Calculated properties

## CaCu9Sn4 (110) surface in I4/mcm
r2SCAN results
work function: 3.73 eV

## Zn3BeO4 in I-42m
r2SCAN results
density: 5.40 g/cm³
energy above competing phases: 39 meV/atom
cohesive energy: 4.35 eV/atom

## HgZn2Te2S in Cmc2_1
r2SCAN+rVV10 results
bulk modulus: 55 GPa

## BaMg2Si2O7 in Cmcm
r2SCAN+U, at the ground state's structure results
estimated depth of Ce³⁺'s 5d level below the conduction band: 0.81 eV

## SrMg2Sb2 in P-3m1
a search for surface states (r2SCAN) results
calculated reach of empty surface states into the gap: 0.00 eV
calculated reach of filled surface states into the gap: 0.00 eV
calculated part of the gap that surface states fill: 0.00 eV

## Gd3AlTa12O36 in Cm
HSE06 results
calculated band gap: 5.00 eV

## Mg8Hg8Zn16SeS31 (100) surface in Cm
r2SCAN results
surface energy: 0.48 J/m²

## Pd6Ag2S in Fm-3m
HSE06 results
net moment: 0.00 μB per atom

## K2RuONCl5 in Pnma
G0W0 with spin-orbit coupling results
calculated band gap: 4.28 eV

## ZnIn2SnP4 (101) surface in I-42m
r2SCAN+rVV10 results
surface energy: 0.97 J/m²

## Ca2BiVO6 in Cmc21
HSE06 results
energy of formation: -2.54 eV per atom

## BaGa2Sb2 in Pnma, interstitial Zn (Zn_i)
a hydrogen-like model (on r2SCAN+rVV10's band mass) results
remark: a hydrogen-like estimate
defect's donor level, below the conduction-band bottom: 0.01 eV
defect's deepest level, from the nearer band edge: 0.03 eV